At the optB88-vdW//rev-vdW-DF2 level, MoO(C2H5)Cl3* → MoO(C2H4)Cl3* + H* on Mo(110) (remark: this method puts whole depositions too far uphill) shows a reaction energy (each species adsorbed separately) of -0.85 eV. According to r2SCAN+rVV10//rev-vdW-DF2, the reaction Ru(hfac)* + H* → Ru* + Hhfac* on Ru(0001) (Hhfac: hexafluoroacetylacetone (enol), hfac: hexafluoroacetylacetonate) (remark: this method puts whole depositions too far uphill) has a reaction energy (each species adsorbed separately) of 0.47 eV.